DFT results

HfMo5 in P4/mmm was studied in PET-MAD-S 1.6 (machine-learned potential), where its lowest Γ-point phonon frequency excluding acoustic modes (imaginary reported as negative) equals 84.14 cm^-1.
Within GGA-PBEsol, strontium orthosilicate (Sr2SiO4) in I4/mmm is found to have a θD from the mean sound velocity of 579.1 K.